DFT results

r2SCAN+rVV10 run on 4-cation-layer α-Ga2O3(0001) slab (corundum, R-3c) in vacuum, indexed on a 5.0 × 5.0 × 13.4 Å cell, bare (remark: not checked against measurements) finished: in-plane surface stress τ in the direction of the 4.99 Å cell vector (positive in tension) = -2.97 N/m, surface stress f_⊥ (perpendicular to the 4.99 Å cell edge, positive for tension) = -2.97 N/m, absolute value of the shear surface stress τ_xy with x parallel to the 4.99 Å lattice vector = 0.00 N/m